Simulation summary

Formula & Symmetry & Case & Theory & Result \\
\hline
W-Ir compound WIr3 & Pm-3m, #221 & - & MS2 & density of states within about 0.2 eV of the Fermi level 0.666 states/eV per atom; mean Fermi velocity 4.811 10⁵ m/s \\
WMoRh6 & P-6m2 & - & PBE & density of states within about 0.2 eV of the Fermi level 0.819 states/eV per atom \\
KInOSe & Pmm2, #25 & -2.4% uniaxial strain along [100] & PBEsol & density of states within about 0.2 eV of the Fermi level 0.171 states/eV per atom; mean Fermi velocity 3.369 10⁵ m/s; energy relative to the unstrained cell 3.789 meV/atom; uniaxial stress, positive in tension -1.857 GPa \\
Ta-W-Co compound TaWCo6 & P4/mmm, #123 & -0.8% biaxial strain in the (001) plane & r2SCAN & density of states within about 0.2 eV of the Fermi level 0.845 states/eV per atom; energy relative to the unstrained cell 2.212 meV/atom; mean in-plane stress, positive in tension -3.802 GPa \\
WMoP2I2 & P-6m2, #187 & - & LDA & density of states within about 0.2 eV of the Fermi level 0.629 states/eV per atom \\
niobium tungsten selenide (NbWSe4) & P-6m2, #187 & +2.4% biaxial strain in the (0001) plane & PBE+D3(BJ) & density of states within about 0.2 eV of the Fermi level 0.479 states/eV per atom; energy relative to the unstrained cell 14.50 meV/atom; mean in-plane stress, positive in tension 4.709 GPa \\
AuIn2Sb2 & C2/c & - & AM05 & density of states within about 0.2 eV of the Fermi level 0.382 states/eV per atom \\
Rh-Pt-Ni compound Rh6PtNi & P-6m2, #187 & on the lattice of Co6PtNi & PBEsol & density of states within about 0.2 eV of the Fermi level 1.480 states/eV per atom \\
Y3TiO6 & P-62m & +2.25% biaxial strain in the (0001) plane & r2SCAN & density of states within about 0.2 eV of the Fermi level 0.370 states/eV per atom; spin polarisation near the Fermi level 75.84 %; largest spin moment on one atom 0.651 μB; mean in-plane stress, positive in tension 3.314 GPa \\
Cu-Pd-Sn compound CuPdSn & I4/mmm, #139 & - & r2SCAN & density of states within about 0.2 eV of the Fermi level 0.351 states/eV per atom \\
rubidium potassium rhodium fluoride (RbKRhF6) & F-43m, #216 & +1.5% uniaxial strain along [001], other dimensions held & PBE & density of states within about 0.2 eV of the Fermi level 0.804 states/eV per atom; spin polarisation near the Fermi level -99.61 %; largest spin moment on one atom 0.679 μB \\
AuInO2 & R-3m & - & WC & density of states within about 0.2 eV of the Fermi level 0.179 states/eV per atom; mean Fermi velocity 1.929 10⁵ m/s \\